First-principles data

According to optB88-vdW, a neutral Pd vacancy defect (Vac_Pd) in PdAu (R-3m, No. 166) (32-atom cell) (remark: doubtful) has a mean density of states in a window of roughly ±0.4 eV centred on EF of 0.621 states/eV per atom. At the r2SCAN level, ThCu₂Si₂ (I4/mmm, No. 139) shows a mean density of states in a window of roughly ±0.4 eV centred on EF of 0.266 states/eV per atom.